Calculated properties

- K3Cl2Br (P-3m1), +1% biaxial strain in the (0001) plane: DFT (PBE) hole effective mass (harmonic mean over directions) 1.409 m₀
- ordered W0.5Mo0.5Te2, two-dimensional crystal: vdW-DF-cx hole effective mass (harmonic mean over directions) 0.539 m₀
- lonsdaleite (carbon), under an applied pressure of 6 GPa: rSCAN hole effective mass (harmonic mean over directions) 0.422 m₀ [measured: C (diamond, Fd-3m) at ambient pressure: hole mass = 1.1 m_e (300 K)]
- Hf1 S6 Sn1 Zr1 (P3m1), -2% equibiaxial strain in (0001): PBE+D3(BJ) hole effective mass (harmonic mean over directions) 0.373 m₀, energy relative to the unstrained structure 9.763 meV atom⁻¹, mean biaxial stress (tension positive) -3.556 GPa
- ordered ZnSi0.25Ge0.75N2 (P1), uniaxial [010] strain of +1.2%: r2SCAN meta-GGA hole effective mass (harmonic mean over directions) 1.242 m₀, energy relative to the unstrained structure 1.037 meV atom⁻¹, applied uniaxial stress (σ > 0 for tension) 2.389 GPa
- zinc-blende cuprous bromide: GFN1-xTB (tight binding) hole effective mass (harmonic mean over directions) 2.054 m₀ [measured: hole mass = 1.4 m_e (from emission band temperature shift, exciton-electron collision emission)]
- ordered MgSn0.5Ge0.5O3 (R3), +2% [11-20] uniaxial strain, lateral dimensions fixed: DFT (PBE) (remark: doubtful) hole effective mass (harmonic mean over directions) 1.971 m₀
- ordered SnS0.5Se0.5 (Pmn21), +3% (010) biaxial strain, out-of-plane dimension fixed: DFT-LDA hole effective mass (harmonic mean over directions) 0.536 m₀
- Mo1 Se1 Te1 (P-6m2): PBE+D3(BJ) hole effective mass (harmonic mean over directions) 0.783 m₀
- titania-II (Pbcn), uniaxial [001] strain of -1%: GFN1-xTB (tight binding) hole effective mass (harmonic mean over directions) 1.067 m₀, energy relative to the unstrained structure 0.627 meV atom⁻¹, applied uniaxial stress (σ > 0 for tension) -2.289 GPa [measured: unstrained TiO2 (anatase, I41/amd): hole mass = 0.8 m_e (298 K)]
- Ag1 Cl2 Na1 (P-3m1): DFT (PBEsol) hole effective mass (harmonic mean over directions) 1.310 m₀, ΔE relative to the P3m1 configuration -2.385 meV atom⁻¹
- Al4 N6 Sc1 Y1 (Cm), +0.75% equibiaxial strain in (001): r2SCAN meta-GGA hole effective mass (harmonic mean over directions) 0.519 m₀, energy relative to the unstrained structure 0.757 meV atom⁻¹, mean biaxial stress (tension positive) 1.637 GPa
- Ge1 N4 Si2 (Pm), uniaxial [100] strain of +1.5%: GFN1-xTB (tight binding) hole effective mass (harmonic mean over directions) 2.049 m₀, energy relative to the unstrained structure 1.577 meV atom⁻¹, applied uniaxial stress (σ > 0 for tension) 2.894 GPa
- Cd2 Cl6 Hg1 (Immm): optB86b-vdW (remark: doubtful) hole effective mass (harmonic mean over directions) 1.331 m₀
- S1 Se1 W1 (P-6m2), -2% equibiaxial strain in (0001): PBE+D3(BJ) (remark: doubtful) hole effective mass (harmonic mean over directions) 0.640 m₀
- Cd4 Hg1 S6 Zn1 (Cm): DFT-LDA hole effective mass (harmonic mean over directions) 0.193 m₀
- NaBiSn2O6 (P4mm), at 1.5 GPa: GLLB-SC (remark: doubtful) hole effective mass (harmonic mean over directions) 2.518 m₀
- RbCuMnS2 (I-4m2), -0.5% biaxial strain in the (100) plane: DFT (PBEsol) hole effective mass (harmonic mean over directions) 1.132 m₀, largest on-site spin moment 3.598 μB, energy relative to the unstrained structure 0.290 meV atom⁻¹, mean biaxial stress (tension positive) -0.435 GPa
- NaTaSO2 (P4/mmm), +2% biaxial strain in the (110) plane, other dimensions held: DFT-LDA (remark: doubtful) hole effective mass (harmonic mean over directions) 0.471 m₀
- ordered In1.5Al0.5BN3 (Cm), under an applied pressure of 5 GPa: SCAN hole effective mass (harmonic mean over directions) 0.461 m₀
- Hf1 O4 Sn1 (P-421m): LAK hole effective mass (harmonic mean over directions) 1.746 m₀
- ordered YGa0.5Al0.5O3 (Cm): DFT (PBEsol) (remark: doubtful) hole effective mass (harmonic mean over directions) 1.855 m₀
- Bi1 K1 Mg1 (P4/nmm): DFT (PBEsol) (remark: doubtful) hole effective mass (harmonic mean over directions) 0.143 m₀
- ordered Al0.75Ga0.25As (P-43m): r2SCAN meta-GGA hole effective mass (harmonic mean over directions) 0.219 m₀